Task: estimate the DFT (PBEsol) result for rhombohedral Ga1 In6 N2 Sb5 (R3m).
Answer: formation energy 0.24 eV per atom

Task: estimate the SevenNet-0 (machine-learned potential) result for rhombohedral Al1 Cu1 Se2 (R3m).
Answer: formation energy -0.58 eV per atom

Task: estimate the r2SCAN+D3(BJ)-ATM result for hexagonal N4 Ru1 Ti2 Zr1 (P6̄m2).
Answer: formation energy -1.03 eV per atom

Task: estimate the MS-PBEl result for rhombohedral Hg1 Mg4 Te5 (R3̄m).
Answer: formation energy -0.66 eV per atom

Q: What does DFT (r2SCAN) give for tetragonal Cu1 Sn2 V1 (P4/mmm) (remark: not the ground state; doubtful)?
A: The formation energy is 0.29 eV per atom.

Q: What does AM05 give for Ga2In2As3Sb (P3m1)?
A: The formation energy is -0.19 eV per atom.

Task: estimate the DFT (r2SCAN) result for tetragonal Hg1 Pb1 S1 Te1 (I4̄m2).
Answer: formation energy -0.24 eV per atom

Q: What does DFT (PBEsol) give for tetragonal Cu3 Ni4 W1 (I4/mmm)?
A: The formation energy is 0.02 eV per atom.